DFT results

GGA-PBEsol predicts that PbCdSn<sub>2</sub>S<sub>4</sub> (P2/m, monoclinic) has an energy of formation of -0.47 eV per atom.
HSE predicts that ZnHgTe<sub>2</sub> (P2<sub>1</sub>/m, monoclinic) has a calculated smallest direct gap of 1.238 eV.